Calculated properties

ordered GaTe₀.₅S₀.₅ in #160, -3% axial strain along [11̄00] at fixed cross-section / GW (G0W0 from r2SCAN) / calculated smallest direct gap: 1.579 eV